r²SCAN predicts that dissolved Ga in CoSi₂ (Fm-3m) (rich limits set by the pure elements or spontaneous vacancies, ignoring other compounds) (remark: this method missed its lab check; this route is in doubt) has an activation energy for Si-vacancy-mediated diffusion at equilibrium under Co-rich conditions, referenced to the most stable site of 3.25 eV and an equilibrium activation energy Q for diffusion via Si vacancies in the Si-rich limit, measured from its lowest-energy site of 3.86 eV.

RPBE on r2SCAN geometries gives dissolved Cu in NbSi₂ (P6₂22) (rich limits set by the pure elements or spontaneous vacancies, ignoring other compounds) (remark: the same calculation in r2SCAN missed its lab check) an activation energy for Si-vacancy-mediated diffusion at equilibrium under Nb-rich conditions, referenced to the most stable site of 2.30 eV and an equilibrium activation energy Q for diffusion via Si vacancies in the Si-rich limit, measured from its lowest-energy site of 3.09 eV.

r²SCAN gives dissolved Al in ZrSi₂ (Cmcm) (rich limits set by the pure elements or spontaneous vacancies, ignoring other compounds) (remark: this method missed its lab check) an activation energy for Si-vacancy-mediated diffusion at equilibrium under Zr-rich conditions, referenced to the most stable site of 1.43 eV and an equilibrium activation energy Q for diffusion via Si vacancies in the Si-rich limit, measured from its lowest-energy site of 2.22 eV.

optB86b-vdW on r2SCAN geometries gives dissolved Cu in IrSi (Pnma) (rich limits set by the pure elements or spontaneous vacancies, ignoring other compounds) (remark: the same calculation in r2SCAN missed its lab check) an activation energy for Si-vacancy-mediated diffusion at equilibrium under Ir-rich conditions, referenced to the most stable site of 3.19 eV and an equilibrium activation energy Q for diffusion via Si vacancies in the Si-rich limit, measured from its lowest-energy site of 7.08 eV.

optB86b-vdW on r2SCAN geometries predicts that dissolved In in MoSi2 (I4/mmm) (rich limits set by the pure elements or spontaneous vacancies, ignoring other compounds) (remark: the same calculation in r2SCAN missed its lab check; may not be converged with the cell's size; this route is in doubt) has an activation energy for Si-vacancy-mediated diffusion at equilibrium under Mo-rich conditions, referenced to the most stable site of 2.13 eV and an equilibrium activation energy Q for diffusion via Si vacancies in the Si-rich limit, measured from its lowest-energy site of 2.82 eV.

r²SCAN gives dissolved K in WSi₂ (I4/mmm) (rich limits set by the pure elements or spontaneous vacancies, ignoring other compounds) (remark: this method missed its lab check; may not be converged with the cell's size; this route is in doubt) an activation energy for Si-vacancy-mediated diffusion at equilibrium under W-rich conditions, referenced to the most stable site of 1.96 eV and an equilibrium activation energy Q for diffusion via Si vacancies in the Si-rich limit, measured from its lowest-energy site of 2.43 eV.

RPBE on r2SCAN geometries gives dissolved In in TiSi₂ (Cmcm) (rich limits set by the pure elements or spontaneous vacancies, ignoring other compounds) (remark: the same calculation in r2SCAN missed its lab check) an activation energy for Si-vacancy-mediated diffusion at equilibrium under Ti-rich conditions, referenced to the most stable site of 0.57 eV and an equilibrium activation energy Q for diffusion via Si vacancies in the Si-rich limit, measured from its lowest-energy site of 1.26 eV.

optB86b-vdW on r2SCAN geometries gives dissolved Sc in RuSi (Pm-3m) (rich limits set by the pure elements or spontaneous vacancies, ignoring other compounds) (remark: the same calculation in r2SCAN missed its lab check) an activation energy for Si-vacancy-mediated diffusion at equilibrium under Ru-rich conditions, referenced to the most stable site of 3.19 eV and an equilibrium activation energy Q for diffusion via Si vacancies in the Si-rich limit, measured from its lowest-energy site of 3.79 eV.